DFT results

vacuum-separated ZrO2 (001) slab containing 6 cation planes and constructed from the non-centrosymmetric orthorhombic structure (space group Pca2_1), c as the polar axis, biaxial strain of -1.5%, no adsorbates, positive and negative faces defined by the unrelaxed slab's polarization by r2SCAN on r2SCAN+rVV10 geometries (remark: not checked against measurements; the film left that phase as it relaxed, and what it became depends on the search) -> surface excess energy per unit area, averaged over both sides and referenced to the equally strained crystal 1.470 J/m², E − E_bulk(monoclinic P21/c, unstrained) 475.1 meV per cation, vacuum level difference between the polar faces (positive minus negative) 0.00 eV
gaseous Ge(O)Me2, name: dimethyloxogermanium by ωB97M-V without VV10//ωB97X-D3(BJ) -> permanent electric dipole moment 5.17 D
isolated neutral Mg–W atom pair, b = 0 trajectory on the lowest electronic state found, as a function of relative translational energy by scalar-relativistic ωB97M-V (remark: not checked against measurements) -> r_min(E = 300 eV) 0.764 Å, r_min(E = 1000 eV) 0.541 Å, r_min(E = 3000 eV) 0.3733 Å
amorphous Ga-Zn-O with Ga:Zn = 5:1, O atom (bonded to 3 Ga; 2.17 Å from the defect) at an O vacancy holding one H (charge -1; as H on metal; the missing O was bonded to 3 Ga; nearest metals Ga at 1.5 Å, Ga at 1.7 Å, Ga at 2.1 Å, Ga at 3.2 Å and Ga at 3.4 Å) by DFT (r2SCAN) (remark: such values missed their lab check; a learned potential made the glass; metals trap two of the electrons, and in HSE06 such forms are almost never as stable as charge +1) -> nuclear quadrupole coupling constant C_Q of ¹⁷O 3.60 MHz, quadrupolar asymmetry parameter η_Q 0.66
low-density a-InGaZnO4 (ρ = 5.53 g/cm³), Zn atom (bonded to 4 O; 3.58 Å from the defect) (the higher in shift of 2 such) at interstitial H (charge +1; as a hydroxyl; nearest metals Ga at 2.3 Å, Zn at 2.6 Å, Zn at 2.9 Å, Zn at 3.6 Å and Zn at 3.6 Å) by DFT (r2SCAN) (remark: not checked against measurements; a learned potential made the glass; includes a lasting rearrangement of the glass; without the cell's charged background, about 0.2 eV higher per unit of positive charge; with the core hole its sign may differ) -> Zn 1s BE shift (initial state only) vs. mean Zn BE of the defect-free film -0.11 eV, initial-state Zn 1s core-level binding energy shift relative to the same atom in the defect-free structure 0.04 eV
CHNH* dissociation to CNH* and H* on the Mo/N termination of β-Mo2N(001) by rev-vdW-DF2 (remark: this method missed its lab check) -> E_TS − E_IS, with the adsorbed reactant as initial state 0.58 eV
heavily antimony-doped SiGe (F-43m, 1.5×10²¹ dopant atoms/cm³ on 6.25% of the silicon sites), ordered alloy, periodic dopants in charge state q = 0, undoped lattice parameters from r2SCAN, w/o SOC by DFT (r2SCAN) (remark: the same calculation in HSE06 missed its lab check) -> calculated doped-minus-undoped band gap difference using the host-like band edges -0.026 eV
In2O3(111) (bixbyite, Ia-3, fluorinated surface, 3.4 F/nm²), reaction InH2* + F* → In vacancy + InH2F(g) at a top In atom (originally bonded to 3 O and 3 F), simulation cell with a 1.78 nm² cross-section parallel to the surface by HSE06-D3(BJ)//r2SCAN+rVV10 (remark: not checked against measurements; a state may be metastable) -> etch product desorption energy 3.64 eV